Calculated properties

layered hexagonal (held flat) GaN with Zn on 2.08% of the cation sites and O on 2.08% of the anion sites, stress-free, one quasi-random Ga47ZnN47O cell; DFT (LDA) (remark: not checked against measurements); total energy difference with respect to the wurtzite phase 473.8 meV per formula unit
HF attack on a Si(NH2)3-N(CH3)SiH3 cluster representing SiCN with Si–N bond rupture in aqueous medium, 3 additional explicit water molecules, 1 M etchant, associative mechanism; ωB97M-V/C-PCM//B3LYP-D4 (remark: this method missed its lab check; probably overstates the barrier, as another protonated group would leave first; ωB97M-V's Si-N barriers are far below those from measured etch rates); free energy of activation ΔG_act (25 °C, max. rise from reactants or any prior minimum) 49.8 kJ mol⁻¹; log10 of the Eyring rate constant per bond (s⁻¹) at 25 °C and 1 M etchant 4.1
alpha-quartz SiO2 in P3221, #154, Al_Si-Al_Si associate, charge -1, spin 1/2, about C1 symmetry, nucleus: Si with 4 O at 1.58 to 1.62 Å, 3.47 Å from the atom with the most spin; hybrid DFT (HSE06); ∫(ρ↑ − ρ↓) dV over the atom's Voronoi cell 0.000 electrons
polar orthorhombic (Pca21) ZrO2 with Al on 6.25% of the cation sites and compensating vacancies on 1.56% of the O sites, clamped to the polar phase's (111) plane at +1% biaxial strain, in its own lowest orientation, one quasi-random Zr30Al2O63 cell; DFT-PBEsol (remark: not checked against measurements); total energy difference with respect to the Pca2_1 ferroelectric film 0.0 meV per formula unit
solution-phase equilibrium [Si(OH)3(H2O)2]⁺ ⇄ [Si(OH)4] + H⁺ + H2O (solvent: water); PBE0-D3(BJ)/SMD//B3LYP-D4 with no outer waters and a literature proton hydration energy (remark: the same calculation in ωB97M-V/SMD missed its lab check; the method's mean absolute error on like measurements is 4.1 log units); acidity constant pK_a at 25 °C -14.9
gas-phase reaction Ge(iPrCp)2 → Ge(iPrCp) + iPrCp; CCSD(T)//PBE0-D3(BJ) (remark: not checked against measurements); ΔH_diss(298 K) of the bond 271.7 kJ mol⁻¹
a single Pd adatom on W(110), unreacted with the surface; r²SCAN+rVV10 (remark: this method missed its lab check); adatom adsorption energy vs. free atom, sign chosen so that positive means bound 5.04 eV
In-Zn-O in the amorphous phase (In:Zn at. ratio 5:1), In atom (bonded to 5 O at 1.99 to 2.23 Å), no defects, quench #2; LAK on r²SCAN geometries (remark: such values missed their lab check, which had only other elements; a learned potential made the glass); ¹¹⁵In C_Q -134 MHz
tetragonal (P42/nmc) ZrO2 with Ce on 6.25% of the cation sites, clamped to the polar phase's (111) plane at +2% biaxial strain, in its own lowest orientation, one quasi-random Zr30Ce2O64 cell; r²SCAN+rVV10 (remark: the tetragonal cell is distorted, and is tetragonal only on average); volume per cation site 34.75 Å3; average in-plane stress (positive = tensile, negative = compressive) 3.1 GPa
zinc blende GaN with Er on 50% of the cation sites, stress-free, one quasi-random Ga24Er24N48 cell; HSE06 on r²SCAN+rVV10 geometries (remark: not checked against measurements; 4f levels left out); VBO vs. wurtzite phase, anion-site alignment -0.07 eV; E_CBM − E_CBM(wurtzite), aligned at the anions -0.19 eV
gas-phase reaction HfI4 + cyclo[OSiH2OSiH2OSiH2OSiH2] → Hf(OSiH2OSiH2OSiH2OSiH2I)I3, second reactant: a molecular model of a siloxane ring of four Si; surface modeled: silica; ωB97M-V//ωB97X-D3(BJ) (remark: not checked against measurements; the new group bends back onto the metal, which a surface may not allow; the bond is only partly broken in the product); ΔrH(298 K) -9.8 kJ mol⁻¹; ΔG_rxn (100 °C, 1 bar) 57.6 kJ mol⁻¹; ΔG_rxn (200 °C, 1 bar) 75.9 kJ mol⁻¹; ΔG_rxn (300 °C, 1 bar) 93.9 kJ mol⁻¹; ΔG_rxn (400 °C, 1 bar) 111.7 kJ mol⁻¹
non-crystalline In–Ga–Zn oxide with [In]:[Ga]:[Zn] = 4:2:3, O atom (neighbours Ga at 1.82 Å (which has 4 O), Zn at 2.04 Å (3 O), In at 2.10 Å (5 O); 2.38 Å from the defect) at an O vacancy (charge +2; the missing O was bonded to 2 In, 1 Ga and 1 Zn; nearest metals Zn at 1.8 Å, Ga at 2.5 Å, In at 2.6 Å, In at 2.7 Å and Zn at 3.5 Å), 1 eV broadening, energies calibrated against the measured ZnO peak; r²SCAN with a full core hole (remark: not checked against measurements; a learned potential made the glass; the structure isn't a minimum in HSE06); O K-edge absorption cross section at the 1st of 3 peaks 0.98 Mb; O K-edge absorption cross section at the 2nd of 3 peaks 0.87 Mb; σ_peak (O K-edge XAS, peak 3 of 3) 0.52 Mb